crystal; symmetry; case; method; remark; substitution energy [eV]
TiCl2; Fmm2, No. 42; Nb dopant on a Ti site (NbTi), site fraction 1/12; r²SCAN+D3(BJ); -; 2.06
Hf2PdCu; P4/mmm, No. 123; Mo dopant on a Hf site (MoHf), site fraction 1/16; MACE-MPA-0 (machine-learned potential); -; 0.95
WAl5; P6322; Pd substituting for Al (site 3 of 3), 1 in 30; PET-OMat-S (machine-learned potential); -; -0.77
Pd2AuSe3; P-3m1, No. 164; Bi dopant on an Au site (BiAu), site fraction 1/6; r²SCAN+SOC; doubtful: it includes the strain energy of another functional's geometry; -0.91
USbBi; P4/nmm, No. 129; Cd dopant on a Bi site (CdBi), site fraction 1/8; r²SCAN; doubtful: it includes the strain energy of another functional's geometry; -0.58
Sn3O4; P2_1/c, No. 14; Mo dopant on a Sn site (MoSn) (3-fold site), site fraction 1/12; r²SCAN+rVV10; -; 2.93
TiSi2; P3_212, No. 153; Ca dopant on a Ti site (CaTi), site fraction 1/9; r²SCAN; -; 3.53
Sr2CoPdN; P4/mmm, No. 123; Hf dopant on a Sr site (HfSr), site fraction 1/12; r²SCAN; -; -0.39